Computed values

HSE06 ΔSCF on r2SCAN+rVV10 geometries predicts that a surface In atom (bonded to 4 O, and to Cl of the adsorbate; 1.4 Å below the adsorbate-free surface's top heavy atom) beside intact adsorbed InCl3 on amorphous InGaZnO4 with 6.9 OH groups/nm² (coverage 0.86 per nm²) (remark: its lab check passed, but had no case like this; one small patch, and a learned potential made the glass; the surface is metastable, as it has a lower form; partly dissociated, with a bond stretched by over 18%; its calibration, in a metal, may not carry over; a bond of the surface opens) has a binding energy E_b of the indium 3d5/2 level with respect to the vacuum level of the surface without adsorbates (calibrated to one measured line) of 449.86 eV.